HSE06 on r²SCAN geometries run on a-InGaZnO4 at a low density of 5.24 g/cm³, O atom (bonded to 2 In and 1 Ga; 3.35 Å from the defect) at an O vacancy holding one H (charge -1; as H on metal; the missing O was bonded to 1 In, 2 Ga and 1 Zn; nearest metals Zn at 1.6 Å, In at 2.0 Å, Ga at 2.3 Å, In at 3.2 Å and Ga at 3.4 Å) (remark: such values missed their lab check; a learned potential made the glass; it may ionize in a larger cell; metals trap two of the electrons, and in HSE06 such forms are almost never as stable as charge +1) finished: ¹⁷O quadrupole coupling C_Q (eQV_zz/h) = 6.42 MHz